Task: estimate the LDA result for orthorhombic Cs<sub>2</sub>SnBrI<sub>3</sub> (Immm) (remark: doubtful: it includes the strain energy of another functional's geometry).
Answer: E<sub>f</sub> -1.43 eV/atom

Q: What does HSE06 give for Cl substituting for O in Mg3ZnO4 (P-43m) (1 in 16)?
A: The theoretical widest DOS gap near the Fermi level E<sub>F</sub> is 4.041 eV and the theoretical energy gap between occupied and unoccupied states is 0.000 eV.

Task: estimate the HSE06 result for LiHSe (Cc).
Answer: lattice parameter a 5.869 Å, cell parameter along the b axis 5.869 Å and lattice constant c 6.397 Å

Q: What does PBEsol give for monoclinic NiAuSn<sub>3</sub> (110) (P2<sub>1</sub>/c) (9.2-Å-thick slab)?
A: The surface energy γ is 0.58 J/m2.